Task: estimate the r²SCAN+rVV10 result for SbO(AsO₄) (P2₁2₁2₁, no. 19).
Answer: effective mass of electrons 0.44 mₑ

Q: What does r²SCAN+rVV10 give for BeGa2Br4 (P21)?
A: The effective mass of electrons is 0.67 mₑ.

Q: What does r²SCAN+rVV10 give for LiBiMgCl6 (P312)?
A: The effective mass of electrons is 1.53 mₑ.

Q: What does r²SCAN+rVV10 give for Sn₂OIF (Cmme, no. 67)?
A: The effective mass of electrons is 0.35 mₑ.

Task: estimate the r²SCAN+rVV10 result for CaHgO2 (R-3m).
Answer: effective mass of electrons 0.65 mₑ

Task: estimate the DFT (r2SCAN) result for InOCl (Pmmn).
Answer: effective mass of electrons 0.37 mₑ

Q: What does DFT (r2SCAN) give for ThW₂O₈ (I-4, no. 82)?
A: The effective mass of electrons is 2.31 mₑ.

Q: What does r²SCAN+rVV10 give for CaHg2F6 (I4/mmm)?
A: The effective mass of electrons is 0.45 mₑ.

Task: estimate the r²SCAN+rVV10 result for PbPo(BO₃)₂ (R-3, no. 148).
Answer: effective mass of electrons 0.89 mₑ

Q: What does r²SCAN+rVV10 give for β-LiGaO₂?
A: The effective mass of electrons is 0.42 mₑ.

Q: What does DFT (r2SCAN) give for PbAs₂O₆ (P-31m, no. 162)?
A: The effective mass of electrons is 0.40 mₑ.

Q: What does r²SCAN+rVV10 give for BiCdO₂Br (P2₁/m, no. 11)?
A: The effective mass of electrons is 0.54 mₑ.